DFT results

When the CaHCl (001)/KLaO$_2$ (10$\bar{1}$4) heterojunction is calculated with r²SCAN+rVV10 with HSE06 band edges, the valence band discontinuity ΔE$_v$ (positive if higher in CaHCl) is -2.10 eV and the conduction band discontinuity ΔE$_c$ (positive if higher in CaHCl) is -2.31 eV.
We ran HSE06 + spin-orbit coupling on the GaAs/In$_{0.4375}$Al$_{0.5625}$As$_{0.5}$P$_{0.5}$ heterojunction, pseudomorphic on GaAs(001) and found that its conduction band discontinuity ΔE$_c$ (positive if higher in In$_{0.4375}$Al$_{0.5625}$As$_{0.5}$P$_{0.5}$) is 0.198 eV, its valence band discontinuity ΔE$_v$ (positive if higher in GaAs) is 0.440 eV, its theoretical energy gap of GaAs is 1.304 eV and its theoretical energy gap of In$_{0.4375}$Al$_{0.5625}$As$_{0.5}$P$_{0.5}$ is 1.943 eV.
When Pm-3m AuZn(110) on P-3m1 HfS2(0001) is calculated with r²SCAN+rVV10 (remark: this method failed a lab check: work of separation), the W$_{sep}$ is 0.54 J/m^2.
We ran r²SCAN+rVV10 with HSE06 band edges on Cmce BaSiN2(010) on Pm-3m LaAlO3(110) and found that its valence band discontinuity ΔE$_v$ (positive if higher in BaSiN$_2$) is 4.24 eV and its conduction band discontinuity ΔE$_c$ (positive if higher in BaSiN$_2$) is 3.50 eV.
We ran r²SCAN+rVV10 on Nb$_5$Se$_4$ (110)/Zr$_2$N$_2$S (10$\bar{1}$0) (remark: this method failed a lab check: work of separation) and found that its W$_{sep}$ is 0.73 J/m^2.
We ran hybrid DFT (HSE06) on I-42d AgAlSe2(103) on I-42d AgGaSe2(103), fit 4 (remark: not checked against measurements) and found that its valence band discontinuity ΔE$_v$ (positive if higher in AgAlSe$_2$) is -0.25 eV and its conduction band discontinuity ΔE$_c$ (positive if higher in AgAlSe$_2$) is 0.66 eV.
We ran r²SCAN+rVV10 on PaIr$_3$ (110)/SrCuAs (10$\bar{1}$2) and found that its minimum distance across the interface d$_{min}$ is 2.42 Å and its dipole-induced potential shift at the interface is 1.28 eV.
When RuSi (100) contacted by WB (001) is calculated with r²SCAN+rVV10 with HSE06 band edges (remark: this method failed a lab check: a barrier's change between two metals on one substrate), the Schottky barrier height for electrons is 0.42 eV and the Schottky barrier height for holes is 0.28 eV.
When Fm-3m CaSe(100) on Pm-3m BaZrO3(100) is calculated with r²SCAN+rVV10 with HSE06 band edges, the valence band discontinuity ΔE$_v$ (positive if higher in CaSe) is 2.29 eV and the conduction band discontinuity ΔE$_c$ (positive if higher in CaSe) is 0.46 eV.
When Cmcm BaZnOS(011) on R3m InSe(0001) is calculated with r²SCAN+rVV10 with HSE06 band edges, the valence band discontinuity ΔE$_v$ (positive if higher in BaZnOS) is 0.62 eV and the conduction band discontinuity ΔE$_c$ (positive if higher in BaZnOS) is 2.87 eV.
We ran r²SCAN+rVV10 with HSE06 band edges on the Ho$_2$O$_2$Se (0001)/KHgF$_3$ (100) heterojunction (remark: 4f levels left out) and found that its valence band discontinuity ΔE$_v$ (positive if higher in Ho$_2$O$_2$Se) is 1.86 eV and its conduction band discontinuity ΔE$_c$ (positive if higher in Ho$_2$O$_2$Se) is 2.66 eV.
When Os (0001)/Al$_2$O$_3$ (100) (β-gallia type) is calculated with r²SCAN+rVV10 with HSE06 band edges, the Schottky barrier height for electrons is 2.52 eV.
We ran r²SCAN with HSE06 band edges on a Nb$_6$C$_5$/InP (110) stack (remark: this method failed its lab check) and found that its Schottky barrier height for electrons is 0.21 eV and its Schottky barrier height for holes is 1.12 eV.
When AgInTe$_2$ (001) contacted by LaMg (100) is calculated with r²SCAN+rVV10 with HSE06 band edges (remark: this method failed a lab check: a barrier's change between two metals on one substrate), the Schottky barrier height for electrons is 0.06 eV and the Schottky barrier height for holes is 0.74 eV.
When the β-(Al$_{0.375}$Ga$_{0.625}$)$_2$O$_3$/β-Al$_{0.5}$In$_{0.25}$Ga$_{1.25}$O$_3$ heterojunction, pseudomorphic on β-Al$_{0.5}$In$_{0.25}$Ga$_{1.25}$O$_3$(001) is calculated with a dielectric-dependent hybrid + spin-orbit coupling, the conduction band discontinuity ΔE$_c$ (positive if higher in β-Al$_{0.5}$In$_{0.25}$Ga$_{1.25}$O$_3$) is -0.418 eV, the theoretical energy gap of β-(Al0.375Ga0.625)2O3 is 5.611 eV and the theoretical energy gap of β-Al$_{0.5}$In$_{0.25}$Ga$_{1.25}$O$_3$ is 5.105 eV.
We ran DFT (r2SCAN) on Tl3Co on amorphous Al2O3 (remark: a learned potential made the glass; this method failed a lab check: effective work function on HfO₂) and found that its Φ$_m$,eff is 3.848 eV.